Computed values

formula; space group; system; method; remark; result
rhombohedral barium titanate; R3m, No. 160; Sn-for-Ti substitution; r2SCAN meta-GGA; -; Bader charge on Sn for defect charge state q = 0 2.56 e
SnF4(001); -; top Sn atom (originally bonded to 6 F) carrying 2 NMe3, 1.65 nm² cell; r2SCAN+rVV10; a state may be metastable; "q_Bader(Sn) 2.60 e; Σq_Bader over the ligands 0.53 e; Δz(Sn), outward positive 3.79 Å; shortest tin–surface bond length 2.24 Å; number of unbroken bonds between the Sn atom and the surface 1"
fluorinated (110)-oriented rutile SnO2 with a surface fluorine concentration of 9.3 atoms nm⁻²; -; top Sn atom (originally bonded to 5 O and 1 F) carrying 2 C2H5 (the surface has 2 F fewer), cell area 1.29 nm²; r2SCAN+rVV10; "a state may be metastable; sensitive to the slab's thickness"; "q_Bader(Sn) 1.87 e; Σq_Bader over the ligands -0.29 e; Δz(Sn), outward positive 2.33 Å; shortest tin–surface bond length 2.07 Å; number of unbroken bonds between the Sn atom and the surface 2"